{"compound": "Ag2SiS3", "space_group": "Cmc21, No. 36", "method": "PET-OMat-S (machine-learned potential)", "volume [Å³ per atom]": 21.8}
{"compound": "Ag2SrS2", "space_group": "P-3m1, No. 164", "method": "r²SCAN", "volume [Å³ per atom]": 22.3}
{"compound": "CdCu2SiSSe3", "space_group": "Cm, No. 8", "method": "GGA-PBEsol", "volume [Å³ per atom]": 21.1}
{"compound": "PdCu3Ag5", "space_group": "Imm2", "method": "N12", "volume [Å³ per atom]": 15.1}